Simulation summary

Task: estimate the LDA result for Ba-doped SrTiO3 perovskite (1 Ba replacing Sr per 4 f.u.) ((001) film at +1% biaxial strain, space group Pm, pseudocubic axes a ≤ b) (remark: the same calculation in r2SCAN+rVV10 missed its lab check; for one orientation of the dopants; the cell is polar, so this may be a frozen ferroelectric's response; r2SCAN+rVV10 missed a lab check of how strain shifts anatase's soft mode; omits the quantum motion that keeps real SrTiO3 non-polar).
Answer: soft TO mode frequency for E ∥ a 102 cm⁻¹, soft phonon frequency for polarization along b 102 cm⁻¹, soft phonon frequency for polarization along c 98 cm⁻¹, soft-mode dielectric strength normalised to the sum over all polar phonons (E ∥ a) 0.18, Δε_soft/ε_ion along b 0.13 and fractional soft-mode contribution to ε_ion along c 0.26